[PBE] O6TiWZn (No. 8), +2% [100] uniaxial strain: effective mass of electrons = 1.50 mₑ
[r²SCAN] NbP (F-43m): density of states within about 0.2 eV of the Fermi energy = 1.042 states/eV per atom
[PET-OMAD-S (machine-learned potential)] BiCuI6K2 (No. 225): average volume per atom = 39.1 Å3/atom
[r²SCAN] CoFe2Pt (No. 160): density of states within about 0.2 eV of the Fermi energy = 0.520 states/eV per atom, Fermi velocity averaged over the Fermi surface = 4.730 10⁵ m/s, spin polarisation of the electronic states near the Fermi level = -40.80 %, maximum local spin moment = 3.036 μB
[GFN1-xTB (tight binding)] NbS2Se2W, two-dimensional (2D) nanosheet, uniaxial strain of -1% parallel to the shortest primitive vector: density of states within about 0.2 eV of the Fermi energy = 0.729 states/eV per atom, strain energy = 0.598 meV/atom, uniaxial membrane stress (negative in compression) = -0.747 N/m
[LDA] GaSe, sheet: mean in-plane stiffness (2D Young's modulus) = 77.16 N/m
[r²SCAN] γ′-tetranickel nitride: magnetic moment = 0.39 Bohr magnetons per atom
[GFN1-xTB (tight binding)] Ge3Si2Sn (No. 119), (001) in-plane biaxial strain of +3%, no out-of-plane cell relaxation: strain energy = 20.38 meV/atom, average in-plane stress (tensile positive) = 4.069 GPa
[PET-OMat-S (machine-learned potential)] FePtNi6 (P4/mmm), +1.5% biaxial strain in the (001) plane: average volume per atom = 11.7 Å3/atom
[rev-vdW-DF2] Ge2SbScSe5 (No. 156): formation energy per atom = -0.65 eV atom⁻¹
[PBE] IrRe3 (No. 139), (001) in-plane biaxial strain of -1%: average volume per atom = 14.6 Å3/atom
[PBE] AlGaNSb (No. 25): average volume per atom = 19.1 Å3/atom
[PET-OMat-S (machine-learned potential)] CoNi2Si6 (Cmmm): energy relative to the ordered I4/mmm structure = -1.522 meV/atom
[PBE+D3(BJ)] MoReSe4 (No. 8): theoretical electronic band gap = 0.00 eV
[PET-OMAD-S (machine-learned potential)] tantalum disulphide (TaS2), two-dimensional (2D) nanosheet (remark: without LO-TO splitting): top zone-centre optical mode = 375 cm-1
[PBE] hexagonal H3LaO3, in the unit cell of PrH3O3: theoretical direct band gap = 3.818 eV